Computed values

With PBEsol on HSE06 geometries, we obtain for Au replacing Hf in monoclinic HfO2 in P21/c (charge 0, spin 1/2, about C1 symmetry, nucleus: Hf with 7 O at 2.04 to 2.25 Å, 3.49 Å from the atom with the most spin) (remark: this charge is never the stable one; the isotropic part lacks core polarization) an isotropic ¹⁷⁷Hf hyperfine coupling a of -6.70 MHz and an axial ¹⁷⁷Hf hyperfine coupling b (A∥ = a + 2b) of 0.38 MHz.